unsupported (011) nanosheet comprising 8 cationic layers of orthorhombic Pca21-HfO2, polarization axis c, +1.5% applied biaxial strain, adsorbate-free / r2SCAN+rVV10 (remark: not checked against measurements; it may have no barrier to the lower form; only metastable) / effective coordination number in cation layer 7 (counted from the polarization's positive face): 5.9 / effective coordination number in cation layer 8 (counted from the polarization's positive face): 5.2
the aqueous cleavage of the Si-O bond of SiF3-OSiH3 (a cluster model of SiO2) by OH⁻, 3 further explicit waters, etchant at 1 mol/L, associative path / PBE0-D3(BJ)/SMD//B3LYP-D4 (remark: this method missed its lab check) / Gibbs energy barrier at 25 °C (largest rise from the reactants or any minimum reached first): 64.2 kJ/mol / log10 of the Eyring rate per bond in s⁻¹ (25 °C, 1 mol/L of etchant): 1.5